DFT results

Within r2SCANh, As₁₂P₄Si₉Te₄Zn₁₀ (I-4, tetragonal) is found to have an electronic part of the relative permittivity (ε_el) of 9.82, a minimum optical phonon frequency at q = 0 of 63 1/cm and a highest phonon frequency at Γ with the non-analytical term correction of 477 1/cm.